r2SCAN + T-matrix and Boltzmann transport predicts that Co on In's site in ZnInGaO4 (space group R3m) (ordered model, charge +1, 1 unpaired electron, no free-carrier scattering, 1e20 defects/cm³, averaged over directions) (remark: this method missed its lab check on dopants that give free carriers; the defect's scattering is probably a little low; leaves out scattering by the defect's spin or reorientation; the change in the bonds probably reaches beyond the atoms calculated; the real, disordered material conducts heat much less well) has a κ<sub>L</sub> (300 K, defect IFC perturbation only) of 21.9 W/m-K. PBEsol (partly with r2SCAN force constants) + T-matrix and Boltzmann transport gives a tantalum dopant on a carbon site in 4H-silicon carbide (4H structure, tantalum relaxes away from the quasi-cubic carbon site to resemble an interstitial next to a vacancy, net charge +3, 1 × 10^20 defects/cm^3, ignoring scattering by free carriers, mean over all directions) (remark: the same calculation in r2SCAN missed its lab check on dopants that give free carriers; from a small supercell, whose images affect the defect strongly) a lattice thermal conductivity κ<sub>L</sub> at 300 K in the mass-only approximation for defect scattering of 127 W/m-K. r2SCAN + T-matrix and Boltzmann transport gives an erbium dopant on an indium site in bixbyite indium oxide (space group Ia-3, No. 206) (In site with C2 symmetry, charge state +2, free-carrier scattering neglected, defect concentration 1 × 10²⁰ cm⁻³) (remark: this method missed its lab check on dopants that give free carriers) a lattice thermal conductivity κ<sub>L</sub> at 300 K in the mass-only approximation for defect scattering of 13.0 W/m-K. r2SCAN + T-matrix and Boltzmann transport predicts that a nitrogen dopant on an oxygen site in corundum-type gallium oxide (q = +5, N relaxed off-site to a vacancy–interstitial-like geometry, no electron–phonon scattering, isotropic average) (remark: this method missed its lab check on dopants that give free carriers; the defect's scattering is probably a little low) has a phononic thermal conductivity at 300 K with 1 × 10¹⁷ defects per cubic centimeter of 16.3 W/m-K, a 300 K lattice thermal conductivity at a defect density of 1E18 cm-3 of 16.2 W/m-K, a lattice thermal conductivity at 300 K for a defect concentration of 1 × 10¹⁹ cm⁻³ of 15.1 W/m-K, a lattice heat conductivity for 1 × 10²⁰ defects per cubic centimetre at 300 K of 10.4 W/m-K and a lattice thermal conductivity at 300 K for a defect concentration of 1 × 10²¹ cm⁻³ of 4.81 W/m-K.